Ga4SnSb2Te (I-42m) | HSE06 hybrid DFT | calculated smallest direct band-gap energy E$_{g}$,dir 0.77 eV
Rb$_{2}$CuBr$_{5}$ (#107) | HSE06 hybrid DFT | calculated smallest direct band-gap energy E$_{g}$,dir 0.97 eV
Ca$_{4}$ZnO$_{5}$ (#79) | HSE06 hybrid DFT | calculated smallest direct band-gap energy E$_{g}$,dir 4.94 eV
chalcopyrite NaPN$_{2}$ | r²SCANh | calculated smallest direct band-gap energy E$_{g}$,dir 6.25 eV | D$_{calc}$ 3.19 g/cm^3 | signed distance to the hull of all other phases (positive above) -213 meV atom⁻¹
gallium arsenate (#20) | HSE06 hybrid DFT | calculated smallest direct band-gap energy E$_{g}$,dir 5.44 eV
LaGeBO5 (P31) | HSE06 hybrid DFT | calculated smallest direct band-gap energy E$_{g}$,dir 6.09 eV | calculated E$_{g}$ (with SOC) 6.07 eV
K$_{3}$EuV$_{2}$O$_{8}$ (#11) | HSE06 hybrid DFT | calculated smallest direct band-gap energy E$_{g}$,dir 3.23 eV
InCrF$_{6}$ (#148) | r²SCAN+U | calculated smallest direct band-gap energy E$_{g}$,dir 3.53 eV | calculated E$_{g}$ (with SOC) 3.53 eV